HSE06-D3(BJ)//r²SCAN+rVV10 predicts that the reaction SiH4(g) → SiH3* + H* (dissociative adsorption) at the two atoms of one dimer (bare As and bare As) on clean (001) surface of InAs in the β2(2×4) structure (top-layer dimer, 2.96 nm² cell) (remark: not checked against measurements) has an adsorption energy before reaction (negative if bound) of -0.43 eV and a reaction energy (from the separated reactants to the product) of 0.03 eV.

r²SCAN+rVV10 predicts that the band of the umbrella of CH3 bonded to Si (3 modes per cell) at the reacting site after the step Ge-H* + SiMe3(NMe2) → Ge-SiMe3* + HNMe2 on Ge(111), with one H on each top Ge atom (1.2 nm² cell) (remark: the product may have lower forms) has a harmonic wavenumber (intensity-weighted mean) of 1268 cm-1 and a harmonic wavenumber with D in place of H of 992 cm-1.

HSE06 (relaxed in HSE06) predicts that interstitial Cl in non-crystalline Ga2O3 (mean of the values at the individual sites) (remark: a learned potential made the glass; not checked against measurements; a lower hop is often missed; one hop doesn't show how mobile it is) has a lowest single-hop barrier (charge -1, Cl moves to another place) of 1.80 eV.

rev-vdW-DF2 on r²SCAN+rVV10 geometries gives a single N atom with free-standing graphene containing a 21.8° tilt boundary of 5- and 7-membered rings (at its landing spot on the sheet) (remark: bonds of the sheet break open) a net spin moment of 0.99 μB.

PBEsol on HSE06 geometries predicts that P on Si's site with added H (charge 0; 1.9 Å into the Si0.75Ge0.25 from the Si0.75Ge0.25/SiO2 interface at the channel's upper face; nearest its centre are P at 1.3 Å, H at 1.3 Å and Si at 1.5 Å) in a stack of HfO2/SiO2 on strained Si0.75Ge0.25(001) lattice-matched in plane to Si (remark: atoms' shifts narrowly missed their lab check; one small model of the interface; the alloy is an ordered stand-in) has an initial-state Si 2p binding-energy shift caused by the defect (one atom 1.5 Å from the defect's centre) of 0.20 eV, an initial-state Si 2p binding-energy shift caused by the defect (one atom 2.0 Å from the defect's centre) of 0.42 eV, an initial-state Si 2p binding-energy shift caused by the defect (one atom 3.2 Å from the defect's centre) of 0.49 eV, an initial-state Si 2p binding-energy shift caused by the defect (one atom 3.3 Å from the defect's centre, the 3rd highest in value of 3 sorts there) of -0.12 eV, an initial-state Si 2p binding-energy shift caused by the defect (one atom 3.3 Å from the defect's centre, the 2nd highest in value of 3 sorts there) of 0.06 eV and an initial-state Si 2p binding-energy shift caused by the defect (one atom 3.3 Å from the defect's centre, the highest in value of 3 sorts there) of 0.47 eV.

r2SCAN predicts that an In atom (bonded to 6 O; 3.74 Å from the defect) at interstitial H (charge -1; as a hydroxyl; nearest metals In at 2.6 Å, Zn at 2.6 Å, Zn at 2.6 Å, In at 2.7 Å and In at 2.8 Å) in amorphous phase of In-Ga-Zn-O with 2:1:2 cation stoichiometry (remark: such values missed their lab check, which had only other elements; a learned potential made the glass; it may ionize in a larger cell; metals trap two of the electrons, and in HSE06 such forms are almost never as stable as charge +1) has a quadrupole coupling C_Q of ¹¹⁵In of -113 MHz and a field-gradient asymmetry η of 0.19.

PBEsol on r²SCAN geometries gives Os migration by the vacancy mechanism in HfC [Fm-3m] (on Hf's site, paired with a vacancy of Hf) (remark: not checked against measurements; a lower path may be missing; activation energies built on it missed their lab check) a migration barrier (in all three dimensions) of 6.07 eV and a top of the highest hop in which the guest moves (above the lowest guest-vacancy pair) of 6.07 eV.

r2SCAN predicts that an In atom (bonded to 5 O; 2.59 Å from the defect) at interstitial H (charge -1; as a hydroxyl; nearest metals Zn at 2.5 Å, Zn at 2.5 Å, In at 2.6 Å, In at 2.9 Å and In at 3.1 Å) in amorphous In-Zn oxide (In:Zn = 1:1) (remark: not checked against measurements; a learned potential made the glass; it may ionize in a larger cell; metals trap two of the electrons, and in HSE06 such forms are almost never as stable as charge +1; includes a lasting rearrangement of the glass; without the cell's charged background, about 0.2 eV higher per unit of positive charge; with the core hole its sign may differ) has an initial-state In 1s binding-energy shift (relative to its element's mean in the defect-free film) of 0.13 eV and an initial-state In 1s binding-energy shift (relative to the same atom without the defect) of 0.16 eV.